Within vdW-DF-C09, monoclinic Ta3Ir2Co6Al (space group No. 8) is found to have an E_f of -0.28 eV/atom.
tetragonal PZT 50/50 (Pb2ZrTiO6) (space group No. 123) was studied in DFT-PBE, where its E_f equals -2.37 eV/atom.
Within DFT-PBEsol, perovskite NaSbO3 (space group Pnma) (started as Pna21) is found to have an E_f of -1.57 eV/atom.
rhombohedral Sc2InAl2N5 (space group No. 166) was studied in DFT (r2SCAN) (remark: doubtful: it includes the strain energy of another functional's geometry), where its E_f equals -1.37 eV/atom.
Within DFT-PBEsol, tetragonal Ba2ZrSnO6 (space group No. 123) is found to have an E_f of -2.87 eV/atom.
tetragonal Cu2HgSiSe4 (space group No. 82) was studied in r²SCAN+rVV10 (remark: doubtful: it includes the strain energy of another functional's geometry), where its E_f equals -0.32 eV/atom.
trigonal In6P5As (space group No. 156) was studied in PET-MAD-S 1.6 (machine-learned potential), where its E_f equals -0.37 eV/atom.
trigonal W2Mo2S7Te (space group No. 156) was studied in DFT (LDA) (remark: doubtful: it includes the strain energy of another functional's geometry), where its E_f equals -0.94 eV/atom.